crystal	symmetry	case	method	remark	result
spinel Sn3N4	Fd-3m	face: (1 0 0)	a search for surface states (r2SCAN)	may differ on a face or cut of like energy	calculated part of the energy gap E_g taken up by surface states 1.04 eV
AlGePo	#166	-	G₀W₀@r2SCAN	-	calculated G0W0 band gap 0.77 eV
Mg3TeSe2	#164	-	r2SCAN+rVV10	-	bulk modulus 62 GPa
Sr7CoMn4Sb4O24	#1	-	HSE06 hybrid DFT	-	calculated band-gap energy 2.36 eV
BiAsO4	P21/c	(010) surface	r2SCAN meta-GGA	-	surface formation energy 0.51 J/m2
LiTeBr4	#66	(1 3 1) facet	r2SCAN+rVV10	-	surface formation energy 0.25 J/m2
Sc2Rh3Au3	#99	-	r2SCAN+rVV10	-	bulk modulus 175 GPa
Ag2CdGeTe3Se	#8	(0 1 0) facet	RPBE	relaxed again to a volume 10% larger than its try's	energy of hydrogen adsorption with the revised Perdew–Burke–Ernzerhof (RPBE) functional 0.50 eV